Computed values

a-In–Ga–Zn–O with cation ratio In:Ga:Zn = 10:1:1, O atom (bonded to 3 In and 1 Zn; 3.65 Å from the defect) at an O vacancy holding two H (charge +2; as one H on metal and a hydroxyl; the missing O was bonded to 2 In and 1 Ga; nearest metals Ga at 1.8 Å, In at 2.0 Å, In at 2.3 Å, In at 3.2 Å and In at 3.5 Å); r2SCAN (remark: such values missed their lab check; a learned potential made the glass); ¹⁷O quadrupolar coupling constant C_Q: -3.22 MHz; quadrupole asymmetry parameter η: 0.66
a-In–Ga–Zn–O with cation ratio In:Ga:Zn = 1:2:1, O atom (bonded to 1 In and 2 Zn at 1.87 to 1.99 Å), defect-free, quenched sample 8; r2SCAN with semicore states (remark: such values missed their lab check; a learned potential made the glass); ¹⁷O quadrupolar coupling constant C_Q: 5.72 MHz
a-GaZnO (Ga:Zn = 5:1), O atom (bonded to 3 Ga; 3.36 Å from the defect) at an O vacancy (charge +2; the missing O was bonded to 3 Ga; nearest metals Ga at 1.8 Å, Ga at 2.4 Å, Ga at 2.6 Å, Ga at 2.9 Å and Ga at 3.3 Å); HSE06 on r2SCAN geometries (remark: such values missed their lab check; a learned potential made the glass; includes a lasting rearrangement of the glass); ¹⁷O quadrupolar coupling constant C_Q: 5.67 MHz
a-InZnO (In:Zn = 2:1), O atom (bonded to 3 In and 1 Zn; 3.21 Å from the defect) at an O vacancy holding two H (charge 0; as two H on metals; the missing O was bonded to 4 In; nearest metals In at 2.1 Å, In at 2.3 Å, In at 2.4 Å, In at 2.8 Å and Zn at 3.7 Å); LAK on r2SCAN geometries (remark: such values missed their lab check; a learned potential made the glass; the sign means little, as η is near 1); ¹⁷O quadrupolar coupling constant C_Q: -1.42 MHz